First-principles data

DFT-PBE predicts that tetragonal HfMoN₂F₂ (P4̄m2, No. 115) has a net moment of 0.33 μB per atom.
DFT-PBEsol gives orthorhombic MnCd₃SeTe₃ (Amm2, No. 38) (under an applied pressure of 4 GPa) a net moment of 0.62 μB per atom.
DFT-r2SCAN gives Na2MnO2 (C2/c) a net moment of 0.00 μB per atom.
DFT-PBE predicts that cubic MgBNi₃ (Pm3̄m, No. 221) (at the lattice parameters of MgCNi₃) has a net moment of 0.00 μB per atom.
PBE+D3(BJ) predicts that CdCl2-type NiCl₂ has a net moment of 0.67 μB per atom.
DFT-r2SCAN predicts that tetragonal CoAgAl₂ (P4/mmm, No. 123) (+2% axial strain in the [001] direction) has a net moment of 0.15 μB per atom.
DFT-PBE predicts that rhombohedral CrTaC₂ (R3̄m, No. 166) (ferromagnetic (101̄1) planes stacked antiferromagnetically) has a net moment of 0.00 μB per atom.
DFT-PBE gives MnFe2Co4Ni5 (Pmmm) (at 12 GPa) a net moment of 1.24 μB per atom.
DFT-r2SCAN predicts that FePb2TaO6 (C2/m) has a net moment of 0.50 μB per atom.
DFT-PBE gives tetragonal Sr₂RuGeO₆ (I4/m, No. 87) (at the lattice parameters of Sr₂RuSnO₆) a net moment of 0.20 μB per atom.
LDA (VWN) gives full-Heusler TaCo₂Sn (remark: doubtful: the smearing may have much effect on the result) a net moment of 0.28 μB per atom.
DFT (LDA) predicts that monoclinic VZrTi₂N₄ (C2/m, No. 12) has a net moment of 0.08 μB per atom.
LAK predicts that tetragonal TiTaO₄ (P4̄m2, No. 115) has a net moment of 0.17 μB per atom.
PW91 gives γ′-TiCo₃ a net moment of 0.58 μB per atom.
PBE+U gives monoclinic Ag₂FeSiO₄ (Pc, No. 7) a net moment of 0.50 μB per atom.
RPBE predicts that delta-FeSe has a net moment of 1.23 μB per atom.
PBE+U gives Ag2MnGeO4 (Pc) a net moment of 0.62 μB per atom.
DFT (LDA) predicts that orthorhombic BaSrRu₂O₆ (Imm2, No. 44) has a net moment of 0.29 μB per atom.
PW91 predicts that trigonal MnNbAs₂ (P3̄m1, No. 164) ((0001) plane strained biaxially by +1%) has a net moment of 0.56 μB per atom.
r2SCAN+rVV10 gives orthorhombic Cu₂CoPtAl₄ (Cmmm, No. 65) a net moment of 0.13 μB per atom.
DFT (LDA) predicts that orthorhombic FeNiB₂ (Amm2, No. 38) has a net moment of 0.11 μB per atom.
DFT-r2SCAN predicts that trigonal Co₅Ni₂Cu (P3m1, No. 156) (at the lattice parameters of Co₅Ag₂Cu) has a net moment of 1.36 μB per atom.
DFT-PBEsol predicts that tetragonal NiSc₂O₄ (I4/mmm, No. 139) has a net moment of 0.08 μB per atom.
SCAN gives Ca2RuNbO6 (I4/m) a net moment of 0.10 μB per atom.
DFT-PBE gives kieserite-type H₂CoSeO₅ ((001) plane strained biaxially by -2%) a net moment of 0.33 μB per atom.
DFT-r2SCAN predicts that orthorhombic Ba₄RuCoO₈ (Cmmm, No. 65) has a net moment of 0.00 μB per atom.
vdW-DF2 predicts that Mn3Ga (Pm-3n) has a net moment of 0.32 μB per atom. In experiments on Mn3Ga (tetragonal D0_22, I4/mmm), the saturation moment per atom is 0.25 μB (approximate value).
r2SCAN+rVV10 predicts that trigonal FeMo₂ (P3̄m1, No. 164) (ordered, space group P3̄m1, 50% unlike pairs) has a net moment of 0.90 μB per atom.
DFT-PBEsol predicts that tetragonal MnFePtNi₉ (P4mm, No. 99) (shear strain of +4.5% between the [001] and [110] directions) has a net moment of 0.97 μB per atom.
PBE+U predicts that Na2SnCr3O8 (P63mc) has a net moment of 0.57 μB per atom.
optB88-vdW gives a 2D sheet of CrTaSe₄ (uniaxially strained by -0.8% along a shortest lattice vector) a net moment of 0.43 μB per atom.
DFT-r2SCAN gives HfMn6Sn6 (P6/mmm) a net moment of 1.58 μB per atom.